formula	symmetry	theory	result
niobium ruthenium sulfide (NbRuS4)	R-3m	r2SCAN+rVV10	crystal density 4.72 g cm⁻³; energy relative to competing phases 245 meV atom⁻¹; cohesive energy (E_coh) 5.03 eV/atom; D(E_F) 0.44 per eV per atom
MgCuZn3 intermetallic	P-3m1	r²SCAN	crystal density 6.41 g cm⁻³; energy relative to competing phases 37 meV atom⁻¹; cohesive energy (E_coh) 2.13 eV/atom; D(E_F) 0.22 per eV per atom
CrGaMnCoN4	P3m1	r²SCAN	average volume per atom 10 Å^3/atom
MnAs2O4	P42/mbc	HSEsol	ΔH_f -1.5 eV/atom